Calculated properties

Calculations on orthorhombic AlGaIn2Sb3As (space group Amm2) with PBE+D3(BJ) yield an alloy formation enthalpy from the Pmm2 parent compounds In2GaAlSb4 and In2GaAlAs4 of 10.60 meV/atom.
Calculations on orthorhombic Al2Ga2In4Sb3As5 (space group Amm2) with PBE+D3 (remark: doubtful: it includes the strain energy of another functional's geometry) yield an alloy formation enthalpy from the Pmm2 parent compounds In2GaAlSb4 and In2GaAlAs4 of 17.81 meV/atom.